Simulation summary

HSE06 predicts that the complex formed by a W-for-Hf substitution and an Al-for-Zr substitution in HZO [Pc] (polar orthorhombic phase, Hf and Zr in alternate (001) planes, charge 0, spin 1/2, about C1 symmetry, nucleus: Zr with 7 O at 2.03 to 2.31 Å, 3.45 Å from the atom with the most spin) (remark: not checked against measurements) has a quadrupolar coupling constant of ⁹¹Zr of 20.0 MHz and an EFG asymmetry parameter η of 0.72.
HSE06 predicts that Sr on Zr's site next to Ta on Zr's site in monoclinic ZrO2 [P21/c] (charge 0, spin 1/2, about C1 symmetry, nucleus: Zr with 7 O at 2.03 to 2.47 Å, 2.04 Å from the atom with the most spin) (remark: this charge is never the stable one) has a quadrupolar coupling constant of ⁹¹Zr of 29.8 MHz, an EFG asymmetry parameter η of 0.44, a local spin population from Voronoi analysis of -0.018 electrons, an atomic s spin population ρ$_s$ (PAW sphere) of -0.003 electrons, a net p-electron spin within the atom's projector augmented-wave sphere of -0.001 electrons and a d contribution to the site's PAW-sphere spin magnetisation of -0.013 electrons.